According to r2SCAN, tetragonal Th4Pt4CdBi in P4/m has a modulus of elasticity in shear of 32 GPa and a modulus of elasticity of 88 GPa.
At the r2SCAN level, YMoN2 in Pnma shows a modulus of elasticity in shear of 148 GPa and a modulus of elasticity of 364 GPa.
According to r2SCAN, hexagonal Hf2Ni3Cu4Cd2Zn in P63mc has a modulus of elasticity in shear of 72 GPa and a modulus of elasticity of 187 GPa.
At the r2SCAN+rVV10 level, La2Th2Pu in I4/mmm shows a modulus of elasticity in shear of 26.6 GPa and a modulus of elasticity of 65.3 GPa.